| Crystal | Space group | Case | Functional | Lattice thermal conductivity along c at 300 K by the Boltzmann equation in r2SCAN [W/(m K)] |
|---|---|---|---|---|
| CdBe4Te5 | I-4m2 | temperature: 300 | r2SCAN+rVV10 | 5.24 |